{"formula": "TcAg2Zn", "sg": "P4/nmm", "case": "no spin", "xc": "DFT (r2SCAN)", "atomic volume [A^3/atom]": 15.7}
{"formula": "InAlSn3N4", "sg": "P3m1", "xc": "r2SCAN+rVV10", "mass density [g cm⁻³]": 6.38, "energy above the convex hull of competing phases [meV per atom]": 292, "cohesion energy [eV atom⁻¹]": 4.12, "density of states at the Fermi energy [per eV per atom]": 0.20}
{"formula": "Rb4MnCl6", "sg": "R-3c", "case": "(10-10) surface", "xc": "r2SCAN+U+rVV10", "specific surface energy [J/m2]": 0.34}
{"formula": "Si2BAs", "sg": "I-42d", "xc": "DFT (r2SCAN)", "mass density [g cm⁻³]": 3.63, "energy above the convex hull of competing phases [meV per atom]": 18}